{"formula": "Al3O3N", "sg": "R-3m, No. 166", "xc": "DFT-HSE06", "theoretical energy gap [eV]": 5.86}
{"formula": "CoAs2O6", "sg": "P-31m", "xc": "DFT-HSE06", "theoretical energy gap [eV]": 4.27}